DFT results

YScInN3 [Imm2], (010) surface, 7.1 Å film by hybrid DFT (HSE06) -> calculated band gap 2.32 eV
WN [P6<sub>3</sub>mc, No. 186], (10-10) surface plane, 5.0-Å-thick slab by DFT (LDA) -> film thickness (nucleus to nucleus) 3.397 Å
Cd2ZnTe3 [I-4m2], (100) surface, 6.9 Å film by PET-MAD-S 1.6+D3(BJ) (machine-learned potential) -> γ<sub>surf</sub> 0.44 J m⁻²
Hf<sub>3</sub>TiSe<sub>8</sub> [P2/m, No. 10], neutral point defect Vac<sub>Hf</sub> (site 3 of 3), 24-atom supercell, elemental reference states by PBE+D3(BJ) (remark: doubtful) -> formation enthalpy 6.83 eV
Cu<sub>4</sub>Cl<sub>3</sub>Br [P3m1, No. 156], point defect Se<sub>Cl</sub> (site 3 of 3), 1/12 substitution by PBE+D3 -> calculated max. energy gap near E<sub>F</sub> 0.647 eV, calculated HOMO-LUMO energy gap ΔE<sub>HL</sub> 0.000 eV
TaGe<sub>2</sub> [P3<sub>2</sub>12, No. 153], point defect Al<sub>Ge</sub>, 1/18 substitution by optB88-vdW (remark: doubtful: it includes the strain energy of another functional's geometry) -> substitution energy E<sub>sub</sub> -0.53 eV
SrPtSi [P2<sub>1</sub>3, No. 198], neutral point defect Vac<sub>Sr</sub>, periodic cell with 24 atoms by DFT-PBE -> average nearest-neighbor outward relaxation at the defect site -0.020 Å, greatest distance moved by any host atom 0.140 Å
anti-CdCl2-type Cs<sub>2</sub>O [R-3m, No. 166], (11-20) surface plane, 14.4-Å-thick slab by BLYP -> VBM depth below vacuum 1.07 eV
Li<sub>2</sub>ReCl<sub>6</sub> [R-3, No. 148], 2D slab, 1L nanosheet by HSE06@PBE -> VBM depth below vacuum 7.52 eV
MoFeAl [I4mm] by MACE-MPA-0 (machine-learned potential) -> bulk modulus B<sub>0</sub> 212 GPa
BiSb<sub>3</sub>SeTe<sub>5</sub> [Cm, No. 8], (0 1 0) surface plane, 6.4-Å-thick slab by DFT-PBE -> VBM depth below vacuum 4.43 eV
GeSi2C2Sn [P3m1], neutral Si vacancy (4-fold site), 24-atom cell by DFT-PBEsol -> electronic density of states near the Fermi level (within about 0.4 eV) 0.197 states/eV per atom
fcc Ti, (0 0 1) surface plane, 8.2-Å-thick slab by DFT-PBE -> γ<sub>surf</sub> 1.60 J m⁻² [experimental value: Ti (phase not stated): mean surface energy = 1.69 J/m² (solid-vapor, at the melting point)]
AgBiPCl, sheet, under +1% of biaxial strain in its plane by BLYP (remark: doubtful) -> EA 3.54 eV
PbSi5 [P3m1], (11-20) surface, 8.0 Å film by DFT (LDA) -> VBM depth below vacuum 4.87 eV
Sr [Fm-3m, No. 225] by DFT-PBE (remark: doubtful) -> directionally averaged bare plasma frequency 1.973 eV, direction-averaged ρλ 25.56 10⁻¹⁶ Ω m²